Simulation summary

* HfZr3O8 in P1, Nb on Hf's site, in the growth that favours it most: r²SCAN with HSE06 band edges charge-state +1 formation energy (E_F at the VB maximum) -3.49 eV, charge-state 0 formation energy (E_F at the VB maximum) 0.50 eV, charge-state -1 formation energy (E_F at the VB maximum) 4.85 eV
* tetragonal Ni8Te in #139: r²SCAN + SOC orbital moment of Te for c-axis magnetisation -0.003 μ_B, orbital contribution to the Te magnetic moment with spins oriented along the a axis -0.006 μ_B
* Heusler Co2MnGe: r2SCAN position of the lowest plasmon resonance 17.84 eV
* delafossite copper scandium oxide in #166, substitutional Mg impurity at the Sc site, defect formation energy minimized over growth conditions: r²SCAN with HSE06 band edges (remark: further charges may be stable) formation energy for E_F in the middle of the band gap -0.63 eV
* monoclinic Zn2MnO3 in #9: r²SCAN+U per-axis rms displacement of Zn atoms from equilibrium at 298 K 0.092 Å, per-axis rms displacement of Mn atoms from equilibrium at 298 K 0.096 Å, per-axis rms displacement of O atoms from equilibrium at 298 K 0.091 Å
* 1L-SnSe2 on a 1T-TaS2 electrode: r²SCAN+rVV10 shift of the vacuum level caused by the 2D overlayer -0.004 eV
* Bi(0001) on a rock salt-type NaCl(001) substrate: r²SCAN+rVV10 interfacial spacing d 3.33 Å
* triclinic Rb6Co3Cl14 in #1: r²SCAN+U+rVV10 magnetization 0.085 T
* tetragonal LaAu4Al4 in #137: r2SCAN gold electric field gradient (V_zz) -14.9 ×10²¹ V/m², EFG asymmetry parameter η at the Au site 0.46
* monoclinic Rb2ScNpS4 in #10: r²SCAN+rVV10 scandium electric field gradient (V_zz) 1.03 ×10²¹ V/m², EFG asymmetry parameter η at the Sc site 0.35, Sc NQCC (absolute value) 5.48 MHz, highest NQR transition frequency for Sc 1.16 MHz
* monoclinic KBiO2 in #15: r2SCAN per-axis rms displacement of K atoms from equilibrium at 0 K 0.059 Å, per-axis rms displacement of Bi atoms from equilibrium at 0 K 0.035 Å, per-axis rms displacement of O atoms from equilibrium at 0 K 0.064 Å
* double perovskite LiLa2TaO6: GW (G₀W₀@r²SCAN) calculated E_g (direct) 6.18 eV, calculated band gap with SOC 6.11 eV, calculated lowest direct bandgap including spin-orbit interaction 6.14 eV
* triclinic RbZn2(HPO4)(PO4) in #2, H monovacancy: r²SCAN with HSE06 band edges zero-phonon line for electron capture in charge state 0 4.25 eV
* monoclinic Sc4Au2In5 in #10, gold-197 Mössbauer spectra: r2SCAN gold quadrupole splitting Δ 2.43 mm/s, gold electric field gradient (V_zz) 20.5 ×10²¹ V/m², EFG asymmetry parameter η at the Au site 0.86
* In5Bi in C2/m: r2SCAN ΔE_hull 54 meV atom⁻¹
* triclinic MnPF in #2: r²SCAN shifted to the HSE06 gap direct contribution to the absorption coefficient at 589 nm 22 per μm
* rhombohedral VMn4Co10Si5 in #166: r²SCAN + SOC magnetocrystalline anisotropy constant -0.065 MJ/m³, MAE -0.0064 meV per magnetic atom
* tetragonal Cr4Al3 in #139: r²SCAN + SOC magnetocrystalline anisotropy constant 0.24 MJ/m³, MAE 0.036 meV per magnetic atom
* rhombohedral AuCrS2 in #160: r2SCAN gold electric field gradient (V_zz) -22.6 ×10²¹ V/m², EFG asymmetry parameter η at the Au site 0.00, Au NQCC (absolute value) 298 MHz, highest NQR transition frequency for Au 149 MHz
* tetragonal Sc5Pt4Au in #123, gold-197 Mössbauer spectra: r2SCAN gold quadrupole splitting Δ 0.54 mm/s, gold electric field gradient (V_zz) 5.12 ×10²¹ V/m², EFG asymmetry parameter η at the Au site 0.00
* orthorhombic Ca2Au2In in #71: r2SCAN Au NQCC (absolute value) 331 MHz, highest NQR transition frequency for Au 169 MHz
* HfCuSiAs in P4/nmm: r²SCAN + SOC (remark: The undoped crystal's own electrons and holes change the coefficient by 10 μV/K or more up to 10²¹ per cm³ at 300 K, up to 10²¹ at 600 K and up to 10²¹ at 900 K, and the second set's often at heavier doping and lower temperature too. Those values, of which some even have their sign reversed, hang on the overlap, and on giving electrons and holes the same relaxation time. r2SCAN can close a real gap) Seebeck coefficient at zero doping and 300 K with 1/τ(E) ∝ DOS(E) 4 uV/K, Seebeck coefficient at zero doping and 600 K with 1/τ(E) ∝ DOS(E) 5 uV/K, Seebeck coefficient at zero doping and 900 K with 1/τ(E) ∝ DOS(E) 4 uV/K
* cubic SrReF6 in #225: r²SCAN + SOC orbital moment of Re for c-axis magnetisation -0.194 μ_B, orbital moment of F for c-axis magnetisation 0.007 μ_B, Re orbital moment for magnetization along [110] -0.199 μ_B, F orbital moment for magnetization along [110] 0.007 μ_B
* trirutile magnesium ditantalate, substitutional W impurity at the Ta site: DD-RSH-CAM trap depth E_c − E_t (3-/2-) 0.33 eV